{"formula": "ZnK6Se4", "sg": "P6_3mc", "xc": "r2SCAN meta-GGA", "calculated energy gap [eV]": 2.12}
{"formula": "Ti3MgLa2Sr2O12", "sg": "P1", "xc": "r2SCAN meta-GGA", "calculated energy gap [eV]": 2.52}
{"formula": "Cd2Sn2AsP3", "sg": "C2", "xc": "r2SCAN meta-GGA", "calculated energy gap [eV]": 0.57}
{"formula": "Y2O2Te", "sg": "I4/mmm", "xc": "HSE06 hybrid DFT", "calculated energy gap [eV]": 1.64}
{"formula": "WZrLi2O6", "sg": "R3", "xc": "HSE06 hybrid DFT", "calculated energy gap [eV]": 4.72}
{"formula": "RaCaF4", "sg": "Cmc21", "xc": "HSE06 hybrid DFT", "calculated energy gap [eV]": 8.25}
{"formula": "V2Mg3O8", "sg": "Cmce", "xc": "DD-r²SCANH", "calculated energy gap [eV]": 6.30, "experiment": "optical gap 3.85 eV (fundamental absorption boundary, optical absorption)"}
{"formula": "AgIn2AsSe2", "sg": "I-4m2", "xc": "r2SCAN meta-GGA", "calculated energy gap [eV]": 0.06}
{"formula": "YCaSi2", "sg": "Amm2", "xc": "r²SCAN+rVV10", "calculated energy gap [eV]": 0.00}
{"formula": "Sc6S5", "sg": "C2/m", "xc": "r2SCAN meta-GGA", "calculated energy gap [eV]": 0.00}
{"formula": "PdTeI2", "sg": "P-1", "xc": "HSE06 hybrid DFT", "calculated energy gap [eV]": 0.56}
{"formula": "MgZn2P2", "sg": "P-3m1", "xc": "HSE06 hybrid DFT", "calculated energy gap [eV]": 1.26}
{"formula": "CoSO4", "sg": "Cmcm", "xc": "HSE06 hybrid DFT", "calculated energy gap [eV]": 4.85}
{"formula": "ZrNF", "sg": "P21/c", "xc": "G0W0 with spin-orbit coupling", "calculated energy gap [eV]": 3.53}
{"formula": "Ba2Fe3F10", "sg": "P21/c", "xc": "r²SCAN+U", "calculated energy gap [eV]": 3.05}
{"formula": "WAl12", "sg": "Im-3", "xc": "r2SCAN meta-GGA", "calculated energy gap [eV]": 0.00}
{"formula": "Ga8SiO14", "sg": "Pmc21", "xc": "HSE06 hybrid DFT", "calculated energy gap [eV]": 4.06}
{"formula": "CaMg4Zn2", "sg": "P42/mnm", "xc": "r2SCAN meta-GGA", "calculated energy gap [eV]": 0.00}
{"formula": "Zn3TeS2", "sg": "Imm2", "xc": "HSE06 hybrid DFT", "calculated energy gap [eV]": 2.17}
{"formula": "HgAg2SiSeS3", "sg": "Cm", "xc": "HSE06 hybrid DFT", "calculated energy gap [eV]": 1.41}
{"formula": "BeMgSe2", "sg": "I-42d", "xc": "r2SCAN meta-GGA", "calculated energy gap [eV]": 3.27}
{"formula": "CrSbO4", "sg": "I4_1md", "xc": "HSE06 hybrid DFT", "calculated energy gap [eV]": 2.70}
{"formula": "chalcopyrite AgInSe2", "sg": "I-42d", "xc": "DD-RSH-CAM with spin-orbit coupling", "calculated energy gap [eV]": 1.23, "experiment": "band gap 1.18 eV"}
{"formula": "ZnMgTeSe", "sg": "R3m", "xc": "HSE06 hybrid DFT", "calculated energy gap [eV]": 2.54}